8-formula-unit SrTiO3 perovskite supercell with 6 Ba substituted for Sr and 6 Zr for Ti, monoclinic Cm, one special quasirandom structure, stress-free, pseudocubic axes a ≤ b ≤ c
functional: LDA
remark: not checked against measurements; omits the quantum motion that keeps real SrTiO3 non-polar; includes local shifts around the defects
mean Ti polar displacement ⟨u_a⟩: 0.033 angstrom
mean polar off-centring of titanium along the b axis: 0.033 angstrom
polar displacement parallel to c averaged over titanium sites: 0.149 angstrom